Computed values

amorphous In-Ga oxide (In:Ga = 1:5), O atom (bonded to 3 Ga; 2.44 Å from the defect) at an O vacancy with one H 2.2 Å away (charge -1; as H on metal; the missing O was bonded to 3 Ga; the metals nearest to the vacant site are Ga at 1.5 Å, Ga at 1.6 Å, Ga at 2.2 Å, In at 3.2 Å and Ga at 3.4 Å); r²SCAN (remark: not checked against measurements; a learned potential made the glass; metals trap two of the electrons, and in HSE06 such forms are almost never as stable as charge +1; without the cell's charged background, about 0.2 eV higher per unit of positive charge; with the core hole its sign may differ); O 1s binding energy shift without final-state effects, relative to the O average in the defect-free film: 0.16 eV; initial-state ΔBE(O 1s) vs. the same atom without the defect: -0.10 eV